Simulation summary

Calculations on SnCuTe<sub>2</sub> in P2/m with r2SCAN+rVV10 yield a volume of 28.2 Å³ per atom.
With DFT-r2SCAN, we obtain for SnIn<sub>2</sub>PdSr in I4mm a volume of 25.7 Å³ per atom.
Calculations on Ru<sub>4</sub>V<sub>3</sub>Sc in P4/mmm with DFT-r2SCAN yield a volume of 14.0 Å³ per atom.
Calculations on AgCu<sub>2</sub>Sc<sub>2</sub> in P4/mbm with DFT-r2SCAN yield a volume of 17.2 Å³ per atom.
With DFT-r2SCAN, we obtain for Zn<sub>5</sub>Ni<sub>2</sub>Sc<sub>4</sub> in P2/m a volume of 16.9 Å³ per atom.
With DFT-r2SCAN, we obtain for KSb<sub>3</sub>O<sub>4</sub>Cl<sub>2</sub> in Amm2 a volume of 18.4 Å³ per atom.
Calculations on Ag<sub>2</sub>TiMg in Fm-3m with DFT-r2SCAN yield a volume of 17.5 Å³ per atom.
With DFT-r2SCAN, we obtain for SnAlAu<sub>4</sub> in C2/m a volume of 18.5 Å³ per atom.